Computed values

[SevenNet-0 (machine-learned potential)] intermetallic W2RhAl3 (R-3m): formation energy from the elements = -0.4 eV atom⁻¹
[hybrid DFT (HSE06)] intermetallic MnCuCoAl (F-43m): formation energy from the elements = -0.3 eV atom⁻¹
[r2SCAN+D3(BJ)] C10H5ClO3 (P-1): formation energy from the elements = -0.3 eV atom⁻¹
[r2SCAN+D3(BJ)] BeAl2P2 (P63/mmc): formation energy from the elements = -0.1 eV atom⁻¹
[DFT (r2SCAN)] Rb4KNaAs2 (rubidium potassium sodium arsenide) (P-6m2): formation energy from the elements = -0.4 eV atom⁻¹
[DFT (PBEsol)] Zn7InN2 (P4/mmm): formation energy from the elements = 0.2 eV atom⁻¹
[PET-OMat-S (machine-learned potential)] VGe2 (I4/mmm): formation energy from the elements = -0.1 eV atom⁻¹
[MACE-MPA-0 (machine-learned potential)] RbMg4P3 (R-3m): formation energy from the elements = -0.6 eV atom⁻¹
[DFT-LDA] K2GeBr6 (I4/m): formation energy from the elements = -1.4 eV atom⁻¹
[rVV10] C6H10INPbS2 (P-1): formation energy from the elements = -0.2 eV atom⁻¹
[r2SCAN+rVV10] intermetallic Sc5HfAg4 (P4/mmm): formation energy from the elements = -0.2 eV atom⁻¹
[PET-OMat-S (machine-learned potential)] Cr2MoVN4 (chromium molybdenum vanadium nitride) (P-6m2), P-6m2 order with 9% unlike pairs: formation energy from the elements = -0.7 eV atom⁻¹
[PET-OMat-S (machine-learned potential)] intermetallic MgPt2Ga (Fm-3m): formation energy from the elements = -0.7 eV atom⁻¹
[PBEsol+D3(BJ)] Cs4RbKAs2 (P-6m2) (remark: doubtful: it includes the strain energy of another functional's geometry): formation energy from the elements = -0.3 eV atom⁻¹
[MACE-MPA-0 (machine-learned potential)] Hf6PbAs2 (hafnium lead arsenide) (P3): formation energy from the elements = -0.5 eV atom⁻¹
[optB86b-vdW] CdZrSi2O7 (C2) (remark: doubtful: it includes the strain energy of another functional's geometry): formation energy from the elements = -2.9 eV atom⁻¹
[MACE-MPA-0 (machine-learned potential)] Ba2CuInO3S (P4/nmm): formation energy from the elements = -1.9 eV atom⁻¹
[DFT (PBEsol)] Nb4GaO8 (F-43m): formation energy from the elements = -2.3 eV atom⁻¹
[PET-OMat-S (machine-learned potential)] intermetallic NbTa8 (I4/mmm): formation energy from the elements = 0.0 eV atom⁻¹
[WC] intermetallic Rh2CoAl4 (P4/mmm): formation energy from the elements = -0.8 eV atom⁻¹
[rev-vdW-DF2] intermetallic Ag8InSn2 (C2/m) (remark: doubtful: it includes the strain energy of another functional's geometry): formation energy from the elements = 0.0 eV atom⁻¹
[PET-OMat-S (machine-learned potential)] intermetallic ScCoGa5 (P4/mmm): formation energy from the elements = -0.4 eV atom⁻¹
[DFT (r2SCAN)] RePtS3Se (P3m1) (remark: doubtful: it includes the strain energy of another functional's geometry): formation energy from the elements = -0.3 eV atom⁻¹
[PET-OMat-S+D3(BJ) (machine-learned potential)] InSeBr (P3m1): formation energy from the elements = -0.8 eV atom⁻¹